monoclinic AgGe<sub>2</sub>As<sub>3</sub> [#9] by HSE06 => heat of formation 0.00 eV per atom
GaAl4N5 [I4/m] by r2SCAN+D4 => heat of formation -1.27 eV per atom
monoclinic Y<sub>2</sub>FeRu<sub>3</sub>As<sub>2</sub>P<sub>2</sub> [#5] by GGA-PBEsol => heat of formation -0.91 eV per atom
Si4GeCSn2 [Pm] by HSE06 (remark: doubtful: it includes the strain energy of another functional's geometry) => heat of formation 0.38 eV per atom
monoclinic Hf<sub>2</sub>Zr<sub>2</sub>TiSe<sub>10</sub> [#8], 2D sheet, 1-layer by r²SCAN (remark: doubtful: it includes the strain energy of another functional's geometry) => heat of formation -1.48 eV per atom
Ge8Se5S3 [Cm] by SCAN (remark: doubtful: it includes the strain energy of another functional's geometry) => heat of formation -0.17 eV per atom
monoclinic Sn<sub>3</sub>Se<sub>4</sub> [#12] by r2SCAN+D3(BJ)-ATM => heat of formation -0.39 eV per atom
orthorhombic CaMgAuIn [#36] by PET-OMAD-S (machine-learned potential) => heat of formation -0.59 eV per atom